DFT results

## rhombohedral Ba2 Fe1 K2 Nb3 O12 (R3m, No. 160)
a symmetry test for piezoelectricity results
maximum electromechanical coupling coefficient k_t²: 0.0 %
maximum thickness-shear electromechanical coupling coefficient k²: 0.0 %
highest e31,f of a substrate-clamped film: 0.00 C m⁻²
max. harvester FoM e31,f²/ε: 0.0 GPa

## orthorhombic C3 Cl2 Li6 (Pbca, No. 61)
HSE results
magnetic moment: 0.00 μ_B/atom

## hexagonal Co1 Ge1 Lu1 (P-62m, No. 189)
r²SCAN results
remark: the magnetic order is undecided
max. atomic moment: 1.61 μ_B
J_s: 0.00 T
abs(P(E_F)): 0.00 %
magnetic energy difference ΔE = E_other − E_FM (lowest-energy other order): -84 meV per magnetic atom

## RuO2 (Pa-3), (111) surface
r²SCAN results
surface energy σ: 1.46 J m⁻²